{"compound": "W_6 on unpassivated Si(100) p(2×2) (buckled-dimer reconstruction)", "system": "lowest form found, unreacted with the surface", "method": "PBEsol", "remark": "the same calculation in r2SCAN+rVV10 missed its lab check; may include a change of the surface itself; an atom lies within the surface; a larger cell may hold a lower, longer shape; rests on an intact structure that is metastable against reacting with the surface", "energy to detach one atom as an isolated adatom [eV]": 2.06}
{"compound": "Mo5/MoS2 monolayer, freestanding, with 1 in 16 top S atoms vacant", "system": "lowest form found, unreacted with the surface", "method": "r²SCAN+rVV10", "remark": "this method missed its lab check; each separated part has a vacancy of its own; rests on an intact structure that is metastable against reacting with the surface", "energy to detach one atom as an isolated adatom [eV]": 0.71, "energy to split into adsorbed clusters of 3 and 2 atoms [eV]": 1.16}
{"compound": "supported Ni cluster of 5 atoms on α-SiO2(101) (cristobalite) with 4.9 single SiOH/nm²", "system": "lowest form found, unreacted with the surface", "method": "r²SCAN+rVV10", "remark": "this method missed its lab check; may include a change of the surface itself; rests on an intact structure that is metastable against reacting with the surface", "energy to detach one atom as an isolated adatom [eV]": 2.20}
{"compound": "5-atom Ni cluster on clean beta-phase Si3N4(0001)", "system": "lowest form found, unreacted with the surface", "method": "rev-vdW-DF2", "remark": "the same calculation in r2SCAN+rVV10 missed its lab check; an atom lies within the surface; the surface is metastable, as it has a lower form", "energy to detach one atom as an isolated adatom [eV]": -0.13}
{"compound": "Ni_3 adsorbed on NH-for-N substituted TiN(111) (the next N layer fully replaced by NH)", "system": "lowest form found, unreacted with the surface", "method": "RPBE", "remark": "the same calculation in r2SCAN+rVV10 missed its lab check; rests on an intact structure that is metastable against reacting with the surface; a cluster reacted with the surface in this method; an idealized termination", "energy to detach one atom as an isolated adatom [eV]": 1.95}